Computed values

Ir2Sb2SeS (space group P21) by DFT-LDA (remark: doubtful: it includes the strain energy of another functional's geometry) => energy relative to the composition-weighted average of IrSbSe and IrSbS in their P213 forms 11.51 meV atom⁻¹